tetragonal Cd5OS4(100) (I-4m2, tetragonal), 6.1 Å film
functional: r2SCAN meta-GGA
remark: doubtful: the cells may differ in a second way, such as a distortion that only some of them made, so their differences needn't come from the stated change
computed lowest direct band-gap energy E_dir: 1.391 eV

rhombohedral WSiC2(11-20) (R3m, rhombohedral), 6.2 Å film
functional: DFT (PBEsol)
remark: doubtful: the gap is so narrow that the bands may be crossed or inverted
computed lowest direct band-gap energy E_dir: 0.275 eV

Ge2Bi2S5 (P-3m1), sheet, 2 layers
functional: HSE06 hybrid DFT
computed lowest direct band-gap energy E_dir: 1.088 eV

Cu2CdGeS3Te (Cm), (010) surface, 7.9 Å film
functional: GW (G0W0@r2SCAN)
computed lowest direct band-gap energy E_dir: 2.659 eV